Simulation summary

| crystal | space group | method | total magnetic moment per atom [Bohr magnetons per atom] |
|---|---|---|---|
| monoclinic LiAlF4 | C2/c, No. 15 | hybrid DFT (HSE06) | 0.00 |
| monoclinic CsTaAs2 | C2/c, No. 15 | r2SCAN+rVV10 | 0.00 |
| Pb3HgBr6 | P21/m | r2SCAN+rVV10 | 0.00 |
| inverse perovskite Yb3PbO | - | r2SCAN+rVV10 | 0.00 |
| rhombohedral Ba2MnTiO6 | R-3m, No. 166 | DFT (r2SCAN) | 0.00 |
| CsBi2GaO5 | C2/m | DFT (r2SCAN) | 0.00 |
| triclinic Cs4MnS4 | P-1, No. 2 | DFT (r2SCAN) | 0.00 |
| monoclinic Cs2FeCrBr6 | Cc, No. 9 | r2SCAN+U+rVV10 | 0.00 |
| rhombohedral NaNi2O4 | R-3m, No. 166 | DFT (r2SCAN) | 0.00 |
| trigonal CaMg2P2 | P-3m1, No. 164 | DFT (PBE) | 0.00 |
| rhombohedral LiBeF3 | R-3c, No. 167 | PBE0 | 0.00 |
| triclinic BaFeAlSe4 | P-1, No. 2 | r2SCAN+rVV10 | 0.00 |